DFT results

Task: estimate the HSE06 result for ordered Cs0.25K0.75NaSe0.5Te0.5 (space group I4mm) (remark: doubtful: it includes the strain energy of another functional's geometry).
Answer: mixing enthalpy with respect to P4mm K2Na2SeTe and P4mm Cs2Na2SeTe 5.811 meV atom⁻¹